First-principles data

2H-MoS2 (P63/mmc) with V on 12.5% of the Mo sites (2.3×10²¹ cm⁻³), bulk layered crystal, periodic array of neutral dopants, at the undoped r2SCAN+rVV10 lattice, no spin-orbit coupling | HSE06 on r²SCAN+rVV10 geometries (remark: not checked against measurements) | mean energy of the V d level in the conduction band (above the valence band edge): 2.05 eV | bottom of the V d level in the conduction band (above the valence band edge): 1.82 eV | top of the V d level in the conduction band (above the valence band edge): 2.56 eV | filling of the V d level in the conduction band: 0.0 % | share on V of the V d level in the conduction band: 37 %